First-principles data

BaSrPt (P3m1, trigonal), (11-20) face, 8.8 Å film by HSE03 → average DOS within approximately ±0.2 eV of the Fermi level 0.325 states/eV per atom